{"compound": "reaction Hf(N(CH3)2)3Cp(NH)* → Hf(HN(CH3)2)(N(CH3)2)2CpN* on Hf/N-terminated HfN(100)", "method": "r2SCAN+rVV10//rev-vdW-DF2", "remark": "the same calculation in rev-vdW-DF2 missed its lab check", "Ea from the adsorbed reactant [eV]": 3.04}
{"compound": "HfO2 (amorphous, 6.7 surface OH per nm²)", "system": "Br atom (bonded to Hf of the surface; accepting an H bond from O) of reacted SiBr4 (split into Br3Si (on O) and Br (on Hf)), adsorbed at a surface density of 0.84 × 10¹⁴ per cm²", "method": "r2SCAN ΔSCF on r2SCAN+rVV10 geometries", "remark": "not checked against measurements; one small patch, and a learned potential made the glass; other products may be lower", "ΔBE(Br 3d5/2) vs. Br bonded to Si in SiBr4(g) [eV]": -3.77, "Br 3d5/2 CLS in the initial-state approximation, relative to Br bonded to Si in isolated SiBr4 molecules [eV]": -2.55, "final-state relaxation contribution to the Br 3d5/2 chemical shift from bromine bonded to silicon in the free SiBr4 molecule [eV]": -1.22}